Simulation summary

When the etch step *Al + *OH + HBr(g) → *Al-Br + H2O(g) (HBr turning OH into H2O) on hydroxylated α-Al2O3(0001) (5.1 nm⁻² terminal OH, 5.1 nm⁻² bridging OH) (simulation cell of 1.37 nm²) is calculated with HSE06-D3(BJ)//r²SCAN+rVV10 (remark: other bonds change too; the saddle covers only a later part of the step), the computed gap of the thin slab with its surface states (at the transition state) is 5.81 eV. We ran PBEsol on HSE06 geometries on the Al_Hf-F_O complex in ferroelectric orthorhombic HfO2 (charge +1, spin 1/2, on the O site with 3 Hf at a mean 2.10 Å, about C1 symmetry, nucleus: F with 2 Hf at 2.10 to 2.24 Å and 1 Al at 2.32 Å, part of the defect, 2.92 Å from the atom with the most spin) (remark: a lower, rearranged state exists; the electron may be partly the host's own; in a test radical the isotropic part was over 25% off the all-electron value) and found that its isotropic ¹⁹F hyperfine coupling a is -5.48 MHz and its axial ¹⁹F hyperfine coupling b (A∥ = a + 2b) is 2.04 MHz. We ran r²SCAN+rVV10 on the band of the antisymmetric C-H stretch of CH3 bonded to N (the higher in wavenumber of 2 such; one mode per cell) at the reacting site after the step O-H* + (O)2Hf(NEtMe)2* → (O)3Hf(NEtMe)* + HNEtMe (earlier: Hf(NEtMe)4 binds at O-H and loses NEtMe as HNEtMe, then the grafted group loses NEtMe as HNEtMe to another O-H) on amorphous SiO2 with 4.1 OH per nm² (1.5 nm² cell) (remark: not checked against measurements; one small patch, and a learned potential made the glass; the product may have lower forms) and found that its infrared intensity (per cell, field normal to the surface) is 5.4 km/mol. We ran RPBE//rev-vdW-DF2 on HCOOH* → COOH* + H* on EtCp-precovered Rh(211) (1.7 EtCp/nm²) (in-plane cell area 1.78 nm²) (remark: the clean surface's cell may differ in width) and found that its energy of the transition state less that on the clean surface, both relative to the gas is 0.08 eV. When the Al_Si-V_C complex in 4H-SiC [P6_3mc, #186] (at the hexagonal Si site and the quasi-cubic C site, total magnetic moment 0 μB (charge -1) and 1 μB (charge -2), metastable state of charge -1) is calculated with DD-r²SCAN (remark: the spin is unsure; a lower electronic state was found; such values missed their lab check), the relaxation energy (charge -1, from the geometry of charge -2) is 0.57 eV, the Huang Rhys factor (charge -1, from the geometry of charge -2) is 15, the effective phonon energy (charge -1, along the -1/-2 configuration coordinate) is 34 meV, the relaxation energy (charge -2, from the geometry of charge -1) is 0.57 eV, the Huang Rhys factor (charge -2, from the geometry of charge -1) is 14 and the effective phonon energy (charge -2, along the -1/-2 configuration coordinate) is 35 meV. We ran DFT (r2SCAN) on the C_Si-Ge_Si complex in beta-Si3N4 (total magnetic moment 0 μB for q = 0 and 1 μB for q = -1, metastable configuration at q = 0) (remark: this method missed its lab check) and found that its transition level above valence band (0/-1) is 3.33 eV and its transition level below conduction band (0/-1) is 1.66 eV. We ran LAK on r²SCAN geometries on BAs (F-43m) with a substitutional tin concentration of 1.1×10²¹ cm⁻³ (3.12% of the boron sublattice) (periodic dopants in the neutral charge state, lattice vectors of the r2SCAN-relaxed undoped host, spin-orbit effects omitted) (remark: not checked against measurements) and found that its Fermi level above the conduction band edge is 0.265 eV. We ran r²SCAN+rVV10 on the band of the O-H stretch of weakly hydrogen-bonded OH bonded to three La (the higher in wavenumber of 2 such; 2 modes per cell) at the reacting site before the step O-H* + MoO2Cl2 → O-MoO2Cl* + HCl on hydroxylated hexagonal La2O3(0001), with 10.0 OH per nm² (1.2 nm² cell) (remark: such values missed their lab check in r2SCAN+rVV10; one of several forms of this termination) and found that its harmonic wavenumber (intensity-weighted mean) is 3781 cm-1 and its harmonic wavenumber with D in place of H is 2752 cm-1. We ran optB88-vdW//rev-vdW-DF2 on CHC(O)CO(ads) → CHCO(ads) + CO(ads) on Ir(100) (remark: not checked against measurements) and found that its reaction energy (each species adsorbed separately) is -1.45 eV. When Zn-Zr co-doped h-BN-like AlN (16.7% Zn, 16.7% Zr of cation sites), constrained to be planar (film constrained in plane to the (0001) net of the wurtzite phase, equibiaxial strain +1%, alloy modeled by one Al32Zn8Zr8N48 SQS) is calculated with DFT-PBEsol (remark: not checked against measurements), the energy relative to the wurtzite film is 219.2 meV per formula unit. We ran rev-vdW-DF2 on the reaction Si(CH3)3(OCH(CH2N(CH3)2)(CH3))* → dmap* + Si(CH3)3* on Cu(111) (dmap: 1-dimethylamino-2-propoxide) (remark: this method missed its lab check) and found that its activation barrier from the adsorbed reactant is 1.61 eV and its energy of the transition state relative to the gas-phase reactant is 0.67 eV. We ran r²SCAN molecular dynamics on the recoil ejection of Mo from the surface of initially bare Mo(110), then modified (added H: 10.7 per nm²) (kick along the outward normal to the Mo atom, which has 10 Mo-Mo and 3 Mo-H bonds to the surface and lies 1.06 Å below the highest atom, 0.84 nm² cell at 0 K, one trajectory after a recoil of 8.651 eV) and found that its greatest force pulling the Mo back is 3.11 eV/Å, its rise of the Mo at the greatest force is 0.39 Å, its angle of its flight from the normal (as the Mo comes clear) is 31 degrees, its kinetic energy of its lateral motion (as the Mo comes clear) is 0.14 eV, its kinetic energy of the slab (as the Mo comes clear) is 0.35 eV and its largest displacement in the slab (as the Mo comes clear) is 0.44 Å.